Q: What does RPBE ΔSCF on r2SCAN+rVV10 geometries give for a Cl atom (in ClMoO2; bonded to Mo, and to Co of the surface) of reacted MoO2Cl2 (split into ClMoO2 (on Co) and Cl (on Co)) on bare Co(0001) (coverage 1.19 per nm²) (remark: its lab check passed, but had no case like this; other products may be lower)?
A: The core-level Cl 2p3/2 binding energy (from the Fermi level, calibrated to one measured line) is 198.82 eV.

Q: What does PBEsol ΔSCF on r2SCAN+rVV10 geometries give for a Cl atom (in CH3AlCl; bonded to Al) of reacted AlMe2Cl (split into CH3AlCl2 (with Cl from the slab, with no bond to the surface) and CH3 (on Si)) on Si(100)-(2×1):Cl with Cl–Si–Si–Cl dimers (surface coverage 0.85 nm⁻²) (remark: its lab check passed, but had no case like this; other products may be lower)?
A: The core-level Cl 2p3/2 binding energy (from the vacuum level of the adsorbate-free surface, calibrated to one measured line) is 204.68 eV.

Task: estimate the LAK ΔSCF on r2SCAN geometries result for an added Cl atom (bonded to 1 Ti at 2.39 Å and 2 Zr at 2.47 to 2.70 Å; 2.1 Å into the monoclinic ZrO2(010) from the electrode's outer plane) at Cl on O's site (2.1 Å into the monoclinic ZrO2(010) from the electrode's outer plane) in a stack of monoclinic ZrO2(010) slab contacted on both sides by TiN(001), with a surplus of 5.5 O atoms nm⁻² (remark: atoms' shifts narrowly missed their lab check; one small model of the interface; the oxide's binding energies are probably too high).
Answer: core-level Cl 2p3/2 binding energy (from the Fermi level, calibrated to one measured line) 199.36 eV

Q: What does r2SCAN ΔSCF on r2SCAN+rVV10 geometries give for a Cl atom (bonded to 2 Ir of the surface) of reacted SiCl4 (split into Cl3Si (on Ir and O) and Cl (on Ir)) on Ir(111), with a quarter layer of O in fcc hollows (2×2) (coverage 0.98 per nm²) (remark: its lab check passed, but had no case like this; other products may be lower)?
A: The core-level Cl 2p3/2 binding energy (from the Fermi level, calibrated to one measured line) is 198.08 eV.

Q: What does PBEsol ΔSCF on r2SCAN+rVV10 geometries give for a Cl atom (bonded to H, and to Mo of the surface) of intact adsorbed HCl on clean Mo(110) (surface coverage 0.89 nm⁻²) (remark: at best metastable, as a reacted form is lower)?
A: The core-level Cl 2p3/2 binding energy (from the Fermi level, calibrated to one measured line) is 200.66 eV.

Task: estimate the r2SCAN ΔSCF on r2SCAN+rVV10 geometries result for a Cl atom (bonded to 3 Ru of the surface; one of 2 alike) of reacted Si2Cl6 (split into Cl4Si2 (on O and Ru) and 2 × Cl (on Ru)) on Ru(0001) surface with a 1/4 ML p(2×2) oxygen adlayer in hcp hollow sites (surface coverage 0.99 nm⁻²) (remark: its lab check passed, but had no case like this; other products may be lower).
Answer: core-level Cl 2p3/2 binding energy (from the Fermi level, calibrated to one measured line) 198.53 eV

Task: estimate the RPBE ΔSCF on r2SCAN+rVV10 geometries result for a Cl atom (bonded to Si, and to Ni of the surface; one of 2 alike) of intact adsorbed SiMeCl3 on pristine NiSi(010) in the Pnma setting with b as the smallest lattice parameter (surface coverage 0.89 nm⁻²) (remark: its lab check passed, but had no case like this; the thin slab distorts; the surface is metastable, as it has a lower form; at best metastable, as a reacted form is lower).
Answer: core-level Cl 2p3/2 binding energy (from the Fermi level, calibrated to one measured line) 198.46 eV

Task: estimate the HSE06 ΔSCF on r2SCAN+rVV10 geometries result for a Cl atom (bonded to Si; one of 2 alike) of intact adsorbed SiHCl3 on bare (0001) surface of α-Al2O3 (surface coverage 0.73 nm⁻²) (remark: its lab check passed, but had no case like this; at best metastable, as a reacted form is lower; a bond of the surface opens).
Answer: core-level Cl 2p3/2 binding energy (from the vacuum level of the adsorbate-free surface, calibrated to one measured line) 205.08 eV

Q: What does PBEsol ΔSCF on r2SCAN+rVV10 geometries give for a Cl atom (in Cl3Si; bonded to Si, and to Hf of the surface; one of 2 alike) of reacted SiCl4 (split into Cl3Si (on Hf and O) and Cl (on Hf)) on surface-hydroxylated m-HfO2(-111) (2.3 OH_t and 2.3 OH_br per nm²) (surface coverage 0.76 nm⁻²) (remark: its lab check passed, but had no case like this; other products may be lower)?
A: The core-level Cl 2p3/2 binding energy (from the vacuum level of the adsorbate-free surface, calibrated to one measured line) is 204.73 eV.

Task: estimate the PBEsol ΔSCF on r2SCAN+rVV10 geometries result for a Cl atom (bonded to Mo) of intact adsorbed MoO2Cl2 on OH-terminated m-ZrO2(-111) (4.5 bridging OH nm⁻²) (surface coverage 0.75 nm⁻²) (remark: its lab check passed, but had no case like this; a bond of the surface opens).
Answer: core-level Cl 2p3/2 binding energy (from the vacuum level of the adsorbate-free surface, calibrated to one measured line) 203.78 eV

Q: What does PBEsol ΔSCF on r2SCAN+rVV10 geometries give for a Cl atom (bonded to B, and to Cu of the surface) of intact adsorbed BCl2 on clean Cu(111) (surface coverage 1.14 nm⁻²) (remark: its lab check passed, but had no case like this)?
A: The core-level Cl 2p3/2 binding energy (from the Fermi level, calibrated to one measured line) is 199.08 eV.

Q: What does PBEsol ΔSCF on r2SCAN+rVV10 geometries give for a Cl atom (in a molecule with no bond to the surface; bonded to Hf) of intact adsorbed HfCp2Cl2 on amorphous SiO2 surface at a coverage of 4.1 OH per nm² (surface coverage 0.69 nm⁻²) (remark: its lab check passed, but had no case like this; one small patch, and a learned potential made the glass; the surface is metastable, as it has a lower form)?
A: The core-level Cl 2p3/2 binding energy (from the vacuum level of the adsorbate-free surface, calibrated to one measured line) is 204.10 eV.

Q: What does PBEsol ΔSCF on r2SCAN+rVV10 geometries give for a Cl atom (bonded to Zr) of intact adsorbed ZrCl4 on clean β-Si3N4(0001) surface (surface coverage 0.67 nm⁻²) (remark: its lab check passed, but had no case like this; the surface is metastable, as it has a lower form)?
A: The core-level Cl 2p3/2 binding energy (from the vacuum level of the adsorbate-free surface, calibrated to one measured line) is 203.83 eV.

Q: What does PBEsol ΔSCF on r2SCAN+rVV10 geometries give for a Cl atom (bonded to Ta; Cl-Ta 2.26 Å; one of 2 alike) of intact adsorbed TaCl5 on bare, unpassivated amorphous InGaZnO4 (surface coverage 0.86 nm⁻²) (remark: its lab check passed, but had no case like this; one small patch, and a learned potential made the glass; partly dissociated, with a bond stretched by over 18%; a bond of the surface opens)?
A: The core-level Cl 2p3/2 binding energy (from the vacuum level of the adsorbate-free surface, calibrated to one measured line) is 205.25 eV.

Q: What does PBEsol ΔSCF on r2SCAN+rVV10 geometries give for a Cl atom (in Cl3Hf; bonded to Hf; Cl-Hf 2.28 Å) of the adsorbed product of the step HfCl4 → HfCl3* + Cl* on bare InP(110) (coverage 0.68 per nm²) (remark: its lab check passed, but had no case like this; the product may have lower forms)?
A: The core-level Cl 2p3/2 binding energy (from the vacuum level of the adsorbate-free surface, calibrated to one measured line) is 204.65 eV.

Task: estimate the PBEsol ΔSCF on r2SCAN+rVV10 geometries result for a Cl atom (in Cl3Mo; bonded to Mo, and to 3 W of the surface) of the adsorbed product of the step MoCl4* → MoCl3* + Cl* (earlier: MoCl5 dissociates at its bond to Cl) on clean W(110) (surface coverage 0.88 nm⁻²) (remark: its lab check passed, but had no case like this; the product may have lower forms).
Answer: core-level Cl 2p3/2 binding energy (from the Fermi level, calibrated to one measured line) 199.92 eV